compound; symmetry; method; transverse sound velocity v_t of the polycrystalline aggregate [km/s]; Debye temperature from elastic constants [K]
CdPbS₄Sr₂; P2/m; PBEsol; 2.313; 264.0
La₂Sb₂Si₃Sn; Fmmm; HSE06; 2.192; 253.5
Cs₂F₄KTl; Cm; PET-MAD-S 1.6 (machine-learned potential); 1.151; 132.4
SrCaY2Au4Zn4; C2/m; PET-MAD-S 1.6 (machine-learned potential); 1.666; 198.3
Be₄OSe₃; P4̄3m; PET-OMat-S (machine-learned potential); 4.009; 543.3
As₄Au₄Ge₃Sn; P1; SevenNet-l3i5 (machine-learned potential); 1.280; 149.2
Ti2Cr2CN; Imma; MACE-MPA-0 (machine-learned potential); 5.013; 753.1
Li4CuNBrCl; Imm2; PBEsol; 2.703; 354.8